First-principles data

Compound, Symmetry, System, Functional, Surface formation energy [J m-2]
Li2BaSrSb2, P-3m1, "(11-20) surface, 12.1 Å film", DFT (PBEsol), 0.6